formula & system & functional & remark & result \\
\hline
a free-standing (001) film of 6 cation layers cut from polar orthorhombic (Pca21) ZrO2 & polar axis c, 1×2 cell, with 3 × (F⁻ added on the positive face and O replaced by F on the negative face) per 53 Å² cell & HSE06 on r2SCAN+rVV10 geometries & this method missed its lab check; the k-mesh can miss a band edge & IP (bulk VBM, P⁺ surface) 8.29 eV; ionisation energy from the bulk band edge (polarisation's negative face) 8.57 eV \\
free-standing (101)-oriented film of polar orthorhombic HfO$_2$ (Pmn21, 6 cation layers thick) & indices referred to a 3.4 × 5.1 × 3.8 Å cell, 1 F⁻ adsorbed on the positive surface and as many F substituting for O on the negative surface per 26 Å² cell & r2SCAN+rVV10 & the same calculation in HSE06 missed its lab check; it may have no barrier to the lower form; only metastable; the k-mesh can miss a band edge & IP (bulk VBM, P⁺ surface) 7.23 eV; ionisation energy from the bulk band edge (polarisation's negative face) 7.20 eV \\
a free-standing (100) film of 6 cation layers cut from monoclinic (P21/c) Hf0.5Zr0.5O2 & Hf and Zr in alternate planes, 1×2 cell, bare & one-shot HSE06 on r2SCAN+rVV10 orbitals and geometries & not checked against measurements; the k-mesh can miss a band edge & average ionization potential of the two surfaces 8.27 eV; electron affinity χ (two-surface average) 3.10 eV; calculated E$_g$ (counting any surface states) 5.17 eV \\